Simulation summary

PdMn<sub>2</sub>Sc<sub>3</sub> (P4/mmm), fixed Ti<sub>3</sub>Mn<sub>2</sub>Pd cell by OFR2 => N(E) within ~0.2 eV of E<sub>F</sub> 0.903 states/eV per atom, spin polarisation of the electronic states near the Fermi level -71.34 %, largest on-site spin moment 1.444 μB
Ga<sub>2</sub>Fe<sub>2</sub>Ca<sub>2</sub>C (C2/m) by GGA-PBEsol => N(E) within ~0.2 eV of E<sub>F</sub> 0.744 states/eV per atom, spin polarisation of the electronic states near the Fermi level -10.31 %, largest on-site spin moment 0.309 μB
MoHf<sub>4</sub>N<sub>4</sub> (I4/m), fixed Hf<sub>4</sub>ZrN<sub>4</sub> cell by rVV10 => N(E) within ~0.2 eV of E<sub>F</sub> 0.293 states/eV per atom
SrY2S3 (P-3m1), started as P-3m1 (form 2) by r2SCAN-L => N(E) within ~0.2 eV of E<sub>F</sub> 0.333 states/eV per atom, total energy with respect to the P-3m1 structure (form 1) -5.190 meV/atom
Mn<sub>2</sub>CoFe<sub>3</sub> (C2/m), biaxial ε<sub>∥</sub> = -1.6%, (001) plane by HSE06 (remark: doubtful: the run may have ended in a false, metastable or unconverged electronic or spin state) => N(E) within ~0.2 eV of E<sub>F</sub> 0.433 states/eV per atom, spin polarisation of the electronic states near the Fermi level -21.18 %, largest on-site spin moment 2.831 μB
Hf<sub>2</sub>WS<sub>4</sub>Se<sub>2</sub> (P3m1) by HSE06+D3(BJ) => N(E) within ~0.2 eV of E<sub>F</sub> 0.133 states/eV per atom
NiGe (I4/mmm) by HSE06 => N(E) within ~0.2 eV of E<sub>F</sub> 0.296 states/eV per atom, mean carrier speed at the Fermi energy 8.754 10⁵ m/s
MnNiN2 (I-42d) by r²SCAN => N(E) within ~0.2 eV of E<sub>F</sub> 0.726 states/eV per atom
W<sub>6</sub>Mo (C2/m), at 6 GPa by WC => N(E) within ~0.2 eV of E<sub>F</sub> 0.487 states/eV per atom
CoIr<sub>2</sub>Mo (Cmcm), +1.5% (001) biaxial strain, out-of-plane dimension fixed by LDA => N(E) within ~0.2 eV of E<sub>F</sub> 0.918 states/eV per atom
MgSc3Pt2 (P4/mmm) by optB88-vdW => N(E) within ~0.2 eV of E<sub>F</sub> 0.759 states/eV per atom
SnFeCaSrO<sub>6</sub> (F-43m) by LDA (VWN) => N(E) within ~0.2 eV of E<sub>F</sub> 0.457 states/eV per atom, spin polarisation of the electronic states near the Fermi level -66.08 %, largest on-site spin moment 2.643 μB
TaBiPb<sub>2</sub>O<sub>6</sub> (P4/mmm), at 8 GPa by GGA-PBEsol => N(E) within ~0.2 eV of E<sub>F</sub> 0.231 states/eV per atom
TaS<sub>2</sub> (P4<sub>2</sub>/mnm) by r²SCAN => N(E) within ~0.2 eV of E<sub>F</sub> 0.450 states/eV per atom
NbNiSi3 (Cmmm) by r²SCAN => N(E) within ~0.2 eV of E<sub>F</sub> 0.474 states/eV per atom
ZnAg<sub>3</sub> (Fm-3m), fixed Li<sub>3</sub>Zn cell by HSE06 => N(E) within ~0.2 eV of E<sub>F</sub> 0.236 states/eV per atom, mean carrier speed at the Fermi energy 15.84 10⁵ m/s
Cu<sub>2</sub>GeS<sub>3</sub> (Imm2), biaxial ε<sub>∥</sub> = +4.5%, (100) plane by WC => N(E) within ~0.2 eV of E<sub>F</sub> 0.063 states/eV per atom
AgRh<sub>7</sub> (Fm-3m), biaxial ε<sub>∥</sub> = +2.4%, (001) plane by optB86b-vdW => N(E) within ~0.2 eV of E<sub>F</sub> 1.651 states/eV per atom
TiAlO3 (R-3) by GGA-PBEsol => N(E) within ~0.2 eV of E<sub>F</sub> 0.390 states/eV per atom, spin polarisation of the electronic states near the Fermi level 97.50 %, largest on-site spin moment 0.828 μB
Fe<sub>6</sub>Si (R-3m), NSP calculation by r²SCAN => N(E) within ~0.2 eV of E<sub>F</sub> 2.446 states/eV per atom, energy relative to the ferromagnetically initialized state 914.2 meV per Fe atom
HgSrAs (P-6m2) by GGA-PBEsol => N(E) within ~0.2 eV of E<sub>F</sub> 0.658 states/eV per atom, mean carrier speed at the Fermi energy 4.790 10⁵ m/s
Ni<sub>5</sub>MoTaW (Cm) by LDA => N(E) within ~0.2 eV of E<sub>F</sub> 1.072 states/eV per atom
AlInV<sub>4</sub>C<sub>2</sub> (P-6m2), at 9 GPa by SCAN => N(E) within ~0.2 eV of E<sub>F</sub> 0.581 states/eV per atom
CuIr (Pm-3m) by r2SCAN+SOC => N(E) within ~0.2 eV of E<sub>F</sub> 0.951 states/eV per atom, largest on-site spin moment 0.678 μB, largest absolute orbital contribution to an atom's magnetic moment 0.157 μB
Pd<sub>4</sub>Rh<sub>5</sub> (I4/mmm) by N12 => N(E) within ~0.2 eV of E<sub>F</sub> 2.123 states/eV per atom
AuCuY<sub>2</sub>Mg<sub>3</sub> (Amm2) by HSE06 => N(E) within ~0.2 eV of E<sub>F</sub> 0.428 states/eV per atom
PtTe2 (P-3m1), +2% biaxial strain in the (0001) plane by OFR2 => N(E) within ~0.2 eV of E<sub>F</sub> 0.418 states/eV per atom, mean carrier speed at the Fermi energy 5.139 10⁵ m/s, E<sub>strained</sub> − E<sub>unstrained</sub> 9.947 meV/atom, mean biaxial stress (tension positive) 3.203 GPa
CuNiRu (Imm2) by WC => N(E) within ~0.2 eV of E<sub>F</sub> 1.522 states/eV per atom, mean carrier speed at the Fermi energy 2.055 10⁵ m/s
Al<sub>2</sub>Pt<sub>3</sub>Mg<sub>3</sub> (Immm), fixed Mg<sub>3</sub>Pt<sub>3</sub>Zn<sub>2</sub> cell by GGA-PBEsol => N(E) within ~0.2 eV of E<sub>F</sub> 0.343 states/eV per atom
RhV<sub>7</sub> (I4/mmm), biaxial ε<sub>∥</sub> = -3%, (001) plane by rMS-RPBEl (remark: doubtful: the average over energy may be far from the value at the Fermi level itself, and can even change the other way) => N(E) within ~0.2 eV of E<sub>F</sub> 0.848 states/eV per atom
NiLaAs (P6<sub>3</sub>/mmc) by r²SCAN => N(E) within ~0.2 eV of E<sub>F</sub> 0.369 states/eV per atom
AgCSe<sub>3</sub> (R-3c) by HSE06 => N(E) within ~0.2 eV of E<sub>F</sub> 0.310 states/eV per atom